Simulation summary

At the r2SCAN molecular dynamics level, the recoil ejection of SiF from the surface of initially bare Si(100), with buckled dimers (p(2×2)), then modified (added F: 5.1 per nm²) (kick along the outward normal to the group SiF as a whole, which has 3 Si-Si bonds to the surface and whose Si lies 1.51 Å below the highest atom, 1.18 nm² cell at 0 K, one trajectory after a recoil of 8.243 eV) shows a largest slab-atom displacement at the moment the ejected SiF comes clear of 1.47 angstrom. According to r2SCAN molecular dynamics, the recoil ejection of MoCl from the surface of initially bare Mo(110), then modified (added Cl: 3.6 per nm²) (kick along the outward normal to the group MoCl as a whole with ligands that it shared with its neighbours, which has 10 Mo-Mo and 2 Cl-Mo bonds to the surface and whose Mo lies 1.92 Å below the highest atom, 0.84 nm² cell at 0 K, one trajectory after a recoil of 9.604 eV) has a largest slab-atom displacement at the moment the ejected MoCl comes clear of 0.24 angstrom.